Simulation summary

ReGe$_{2}$ in I4/mmm, no. 139; DFT (r2SCAN); net moment 0.0 μB/atom
Rb$_{2}$Te$_{3}$ in Cmc2$_{1}$, no. 36; hybrid DFT (HSE06); calculated band gap 1.1 eV
RbCN in Pmmn; r2SCAN+rVV10; net moment 0.0 μB/atom
K2MgSnI6 in P312; hybrid DFT (HSE06); band gap by HSE06 3.52 eV